When La-substituted Pbca ZrO2 (antipolar orthorhombic), La/(all cations) = 6.25%, compensating O vacancy site fraction = 1.56% (in-plane lattice fixed to the polar phase's (111) plane at -3% biaxial strain, most stable orientation of this phase, one Zr30La2O63 special quasirandom structure) is calculated with r2SCAN+rVV10, the average Bader charge per La atom is 2.12 e, the average Bader charge per Zr atom is 2.68 e and the average Bader charge per O atom is -1.34 e.
When La,Nb co-doped antipolar orthorhombic Pbca ZrO2 with 6.25% La and 6.25% Nb on the cation sites (in-plane lattice fixed to the polar phase's (001) plane at +2% biaxial strain, most stable orientation of this phase, one Zr28La2Nb2O64 special quasirandom structure) is calculated with r2SCAN+rVV10, the average Bader charge per La atom is 2.16 e, the average Bader charge per Zr atom is 2.69 e, the average Bader charge per Nb atom is 2.87 e and the average Bader charge per O atom is -1.33 e.
We ran r2SCAN+rVV10 on P21/c-phase Hf0.5Zr0.5O2 with 6.25% of the cation sites taken by La and 3.12% of the anion sites taken by Cl (fully relaxed Hf15Zr15La2O62Cl2 supercell, one special quasi-random structure) and found that its average Bader charge per La atom is 2.15 e, its average Bader charge per Hf atom is 2.71 e, its average Bader charge per Zr atom is 2.67 e, its average Bader charge per O atom is -1.35 e and its average Bader charge per Cl atom is -0.71 e.